First-principles data

oxygen-deficient Ga-doped rutile TiO2 (2 Ti-site Ga and 1 O vacancy in 8 f.u.), (110) film commensurately strained to a SnO2 substrate, minimum-energy configuration among those examined, P1, ideal rutile axes ordered a ≤ b | DFT-LDA (remark: not checked against measurements; for one orientation of the dopants; the cell is polar, so this may be a frozen ferroelectric's response; undoped rutile TiO2 comes out much too soft; includes local shifts around the defects) | ionic polarization from formal charges: 27.2 μC/cm²
a (100) superlattice of rutile TiO2 and SnO2, 3 and 1 cation planes in turn, stress-free, space group P2, the ideal rutile cell's axes | r²SCAN+rVV10 (remark: not checked against measurements; functionals disagree on whether it's polar; the cell is polar, so this may be a frozen ferroelectric's response; undoped rutile TiO2 comes out much too soft) | ionic polarization from formal charges: 7.2 μC/cm²
TiO2 (rutile phase, 8-f.u. supercell, 1 Ti replaced with C), stress-free, space group Cm, the ideal rutile cell's axes a ≤ b | r²SCAN+rVV10 (remark: not checked against measurements; the cell is polar, so this may be a frozen ferroelectric's response; undoped rutile TiO2 comes out much too soft; includes local shifts around the defects) | ionic polarization from formal charges: 33.8 μC/cm²
(Zn, Nb) co-doped SrTiO3 perovskite (1 Zn and 2 Nb on Ti sites per 4 f.u.), most stable configuration found, fully relaxed, P1 symmetry, pseudocubic a ≤ b ≤ c | r²SCAN+rVV10 (remark: not checked against measurements; the cell is polar, so this may be a frozen ferroelectric's response; omits the quantum motion that keeps real SrTiO3 non-polar; includes local shifts around the defects) | ionic polarization from formal charges: 12.0 μC/cm²
rutile TiO2 with 2 Ga for Ti and 1 O vacancy in 8 formula units, lowest arrangement found, (110) film clamped to the lattice of MoO2, space group P1, the ideal rutile cell's axes a ≤ b | DFT-LDA (remark: not checked against measurements; for one orientation of the dopants; the cell is polar, so this may be a frozen ferroelectric's response; undoped rutile TiO2 comes out much too soft; includes local shifts around the defects) | ionic polarization from formal charges: 7.0 μC/cm²
perovskite SrTiO3:Ca (4 Ca_Sr per 8 f.u.), one quasi-random cell, (001) film clamped to the lattice of SrMoO3, space group Pm, pseudocubic axes a ≤ b | GGA-PBEsol (remark: not checked against measurements; the perovskite cell's tilts and polarity may come from its cation order; for one orientation of the dopants; the cell is polar, so this may be a frozen ferroelectric's response; omits the quantum motion that keeps real SrTiO3 non-polar; includes local shifts around the defects) | ionic polarization from formal charges: 38.3 μC/cm²
rutile-phase TiO2 containing 1 Al and 1 Ta in place of Ti atoms per 8 formula units, most stable structure found, monoclinic Cm, (110) film epitaxially constrained to IrO2, axes referred to ideal rutile with a ≤ b | r²SCAN+rVV10 (remark: not checked against measurements; for one orientation of the dopants; the cell is polar, so this may be a frozen ferroelectric's response; undoped rutile TiO2 comes out much too soft; includes local shifts around the defects) | ionic polarization from formal charges: 26.1 μC/cm²
perovskite SrTiO3/CaHfO3 (111) superlattice, 1 and 1 cation planes in turn, stress-free, space group Pc, pseudocubic axes a ≤ b ≤ c | r²SCAN+rVV10 (remark: not checked against measurements; the cell is polar, so this may be a frozen ferroelectric's response; omits the quantum motion that keeps real SrTiO3 non-polar) | ionic polarization from formal charges: 2.5 μC/cm²
rutile-type TiO2, (100) film clamped to the lattice of RhO2, space group Pnn2, the ideal rutile cell's axes | DFT-LDA (remark: not checked against measurements; the cell is polar, so this may be a frozen ferroelectric's response; undoped rutile TiO2 comes out much too soft) | ionic polarization from formal charges: 27.6 μC/cm²
perovskite SrTiO3:Zr (4 Zr_Ti per 8 f.u.), one SQS supercell, zero stress, Cc symmetry, a_pc ≤ b_pc ≤ c_pc | r²SCAN+rVV10 (remark: not checked against measurements; the cell is polar, so this may be a frozen ferroelectric's response; omits the quantum motion that keeps real SrTiO3 non-polar; includes local shifts around the defects) | ionic polarization from formal charges: 11.6 μC/cm²
perovskite KNbO3, (001) film at -2% biaxial strain, space group P4mm, pseudocubic axes a ≤ b | GGA-PBEsol (remark: not checked against measurements; the cell is polar, so this may be a frozen ferroelectric's response) | ionic polarization from formal charges: 29.5 μC/cm²
TiO2 in the rutile structure with La on 1 of the Ti sites and H on 1 of the interstitial sites in 16 formula units, space group P1, lowest-energy configuration sampled, fully relaxed at zero pressure, a ≤ b in the parent rutile frame | r²SCAN+rVV10 (remark: not checked against measurements; the rutile cell is partly reconstructed; the rutile cell can't hold a distortion that may lower it; the cell is polar, so this may be a frozen ferroelectric's response; undoped rutile TiO2 comes out much too soft; includes local shifts around the defects) | ionic polarization from formal charges: 10.4 μC/cm²